Calculated properties

Within r2SCAN with HSE06 band edges, a sulfur vacancy (V$_{\mathrm{S}}$) in Mg$_{2}$SrS$_{3}$ [P$\bar{3}$m1, no. 164] (site 1b at 0 0 0.5) (remark: further charges may be stable) is found to have a number of unpaired electrons in the +2 charge state of 0.00, a number of unpaired electrons in the +1 charge state of 1 and a number of unpaired electrons in the 0 charge state of 0.00. the (0 1 0) ScSe$_{5}$ surface [Cmcm, no. 63] (terminated by 2 Se, with ScSe beneath) was studied in r2SCAN+rVV10, where its electron work function equals 5.75 eV. Within r2SCAN+rVV10, IrTiSe$_{4}$ [C2/m, no. 12] is found to have a d$_{NN}$(Ir–Se) of 2.50 Å and a d$_{NN}$(Ti–Se) of 2.53 Å. Within DFT-r2SCAN, the (1 0 0) SrSiS$_{3}$ surface [C2/m, no. 12] (Sr-terminated, with 2 S beneath) is found to have a shift of the outer Sr atoms toward the vacuum, relative to the slab midplane of -1.18 Å. the (1 1 0) Sc$_{3}$Ge$_{7}$ surface [Cmmm, no. 65] (terminated by a half layer of Ge, with Ge and Sc beneath) was studied in DFT-r2SCAN, where its scalar surface stress ½ Tr f (positive if tensile) equals 1.6 N/m. Within r2SCAN+rVV10, the (101) surface of In4As3Te [I-42m] (ending in half a plane of Te over In) is found to have a mean specific surface energy of 0.49 J m⁻² and a mean tensile surface stress τ (in-plane average) of 1.5 N/m. Within r2SCAN with HSE06 band edges, iron substituting for copper (Fe$_{\mathrm{Cu}}$) in CuBi$_{2}$KS$_{4}$ [Cmc2$_{1}$, no. 36] (remark: further charges may be stable) is found to have a (2+/1+) CTL above the VBM of 0.87 eV, a (2+/1+) CTL below the CBM of 0.63 eV, a (1+/0) CTL above the VBM of 1.47 eV and a (1+/0) CTL below the CBM of 0.03 eV. Within PBE0, a vacancy–fluorine defect pair (V$_{\mathrm{Al}}$–F$_{\mathrm{O}}$) in rhombohedral lanthanum aluminum oxide is found to have an E$_{bind}$ for F$_{\mathrm{O}}$ (q = +1) + V$_{\mathrm{Al}}$ (q = -3) → (F$_{\mathrm{O}}$-V$_{\mathrm{Al}}$) (q = -2) (energy cost of separating the pair) of 1.16 eV. Within r2SCAN+rVV10, Ge$_{8}$Se$_{7}$S [P$\bar{1}$, no. 2] is found to have an E$_{exf}$ per unit area of 29.7 meV/Å², a per-atom exfoliation energy of 127 meV atom⁻¹, a single-layer ionisation potential of 5.08 eV, an electron affinity E$_{EA}$ of the free-standing monolayer of 3.38 eV and a layer thickness d (between outermost atomic centres) of 2.63 Å. Within DFT-r2SCAN, V$_{\mathrm{O}}$ migration in polar orthorhombic hafnium dioxide (q=+2) (remark: not checked against measurements) is found to have an activation energy for one nearest-neighbor hop (2.52 Å) of 0.55 eV. Within r2SCAN+U, the (10-11) surface of hexagonal FeInO3 [P63/mmc] (ending in half a plane of In over 2 O) is found to have a surface formation energy of 1.48 J m⁻². Within DFT-HSE06, the (10-12) surface of NiMn(SeO4)2 [P-3m1] (ending in O over 2 O, from the bulk band edges) is found to have an electron affinity (EA) of 4.73 eV. The cobalt interstitial (Co$_{\mathrm{i}}$) in 3C-carborundum [F$\bar{4}$3m, no. 216] was studied in DFT-HSE06, where its 300 K emission peak width (FWHM) for capture of a VBM hole by the 0 charge state equals 0.46 eV. A sulfur vacancy (V$_{\mathrm{S}}$) in TaAg$_{3}$S$_{4}$ [P$\bar{4}$3m, no. 215] was studied in r2SCAN+rVV10 with HSE06 band edges, where its number of unpaired electrons in the 0 charge state equals 0.00 and its number of unpaired electrons in the -1 charge state equals 1. A neutral Ga vacancy in Ga4SnSb2Te [I-42m] (Ga-rich) was studied in r2SCAN+rVV10, where its formation energy equals 1.73 eV. Within DFT-HSE06, a random alloy of W$_{0.513}$Mo$_{0.487}$S$_{2}$ [R3m, no. 160] is found to have a computed fundamental gap including spin–orbit effects of 1.49 eV, a lowest direct bandgap E$_{g}$^dir at the computed k-points of 2.19 eV and a computed bandgap bowing coefficient b of 0.10 eV.